{"formula": "MgZnSi", "sg": "#216", "xc": "DFT (r2SCAN)", "optical reflectivity R at 450 nm [%]": 58, "optical reflectivity R at 550 nm [%]": 54, "optical reflectivity R at 633 nm [%]": 55, "optical reflectivity R at 650 nm [%]": 55}